gallium selenide (GaSe), isolated sheet; DFT (PBE); cell length a: 3.813 Å; mean nearest-neighbour distance: 2.482 Å; thickness t measured between outermost atomic centres: 4.821 Å; mean interatomic distance between selenium and its 3 nearest neighbouring atoms: 2.496 Å
trigonal Te (space group P3121), (0001) surface, 6.0 Å film; PET-OMat-S (machine-learned potential); surface formation energy: 0.18 J/m^2
PbSrPI (space group R3m), isolated sheet, 1-layer-thick film; rev-vdW-DF2; cleavage energy: 0.44 J/m^2
WMoS3Se (space group Cm); r²SCAN+D3(BJ); mean interlayer d-spacing: 6.271 Å